- cubic Sc₂O₃ (Ia3̄, No. 206), interstitial N atom (Nᵢ), at the lowest point of the migration energy curve: GGA-PBEsol (remark: a rival form or path lies close; not checked against measurements) lowest eigenvalue of the elastic dipole tensor in charge state +3, with the Fermi level at the VBM (positive for lattice expansion) 12.6 eV, median eigenvalue of P_ij for q = +3 and E_F = E_v (positive = lattice expansion) 15.2 eV, largest eigenvalue of the defect force-dipole tensor at charge +3, with the Fermi level at the valence band edge (positive when the defect expands the lattice) 15.3 eV
- 4H-SiC, O-Al pair (Oᵢ–Al_Si), ground-state structure at each charge state q: HSE (remark: not checked against measurements) P_min (q = 0), lowest principal value of the elastic dipole tensor P_ij (P > 0 for expansion) 12.7 eV, P_2 (q = 0), elastic dipole tensor eigenvalue with P_1 ≤ P_2 ≤ P_3 (positive for expansion) 13.0 eV, largest principal value of the elastic dipole tensor in charge state 0 (positive for lattice expansion) 30.5 eV
- zinc-blende GaP, Ru-on-Ga substitution (Ru_Ga), ground-state structure at each charge state q: HSE (remark: the spin is unsure; not checked against measurements) lowest eigenvalue of the elastic dipole tensor in charge state -1, with the Fermi level at the VBM (positive for lattice expansion) -6.4 eV, median eigenvalue of P_ij for q = -1 and E_F = E_v (positive = lattice expansion) 0.2 eV, largest eigenvalue of the defect force-dipole tensor at charge -1, with the Fermi level at the valence band edge (positive when the defect expands the lattice) 0.2 eV
- alpha-Al2O3 (R-3c), Hf on Al's site next to interstitial O, in its lowest form at each charge: r²SCAN (remark: not checked against measurements) lowest eigenvalue of the elastic dipole tensor in charge state +1, with the Fermi level at the VBM (positive for lattice expansion) 18.4 eV, median eigenvalue of P_ij for q = +1 and E_F = E_v (positive = lattice expansion) 28.6 eV, largest eigenvalue of the defect force-dipole tensor at charge +1, with the Fermi level at the valence band edge (positive when the defect expands the lattice) 45.8 eV
- low quartz (SiO₂), Zr-F pair (Zr_Si–F_O), ground-state structure at each charge state q: r²SCAN (remark: not checked against measurements) lowest eigenvalue of the elastic dipole tensor in charge state +1, with the Fermi level at the VBM (positive for lattice expansion) -2.2 eV, median eigenvalue of P_ij for q = +1 and E_F = E_v (positive = lattice expansion) 2.3 eV, largest eigenvalue of the defect force-dipole tensor at charge +1, with the Fermi level at the valence band edge (positive when the defect expands the lattice) 7.3 eV
- alpha-GaN, Li-Cd pair (Liᵢ–Cd_Ga), ground-state structure at each charge state q: HSEsol (remark: not checked against measurements) lowest eigenvalue of the elastic dipole tensor in charge state +1, with the Fermi level at the VBM (positive for lattice expansion) 13.9 eV, median eigenvalue of P_ij for q = +1 and E_F = E_v (positive = lattice expansion) 16.7 eV, largest eigenvalue of the defect force-dipole tensor at charge +1, with the Fermi level at the valence band edge (positive when the defect expands the lattice) 17.3 eV
- zinc-blende GaAs (F-43m), Sn on Ga's site next to a vacancy of As, in its lowest form at each charge: HSE P_min (q = 0), lowest principal value of the elastic dipole tensor P_ij (P > 0 for expansion) -11.5 eV, P_2 (q = 0), elastic dipole tensor eigenvalue with P_1 ≤ P_2 ≤ P_3 (positive for expansion) -2.3 eV, largest principal value of the elastic dipole tensor in charge state 0 (positive for lattice expansion) 3.7 eV
- baddeleyite (ZrO₂), Nb-F pair (Nb_Zr–F_O), ground-state structure at each charge state q: DD-r²SCAN (remark: the supercell may bias an open shell's anisotropy; not checked against measurements) P_min (q = 0), lowest principal value of the elastic dipole tensor P_ij (P > 0 for expansion) -1.1 eV, P_2 (q = 0), elastic dipole tensor eigenvalue with P_1 ≤ P_2 ≤ P_3 (positive for expansion) 1.7 eV, largest principal value of the elastic dipole tensor in charge state 0 (positive for lattice expansion) 4.1 eV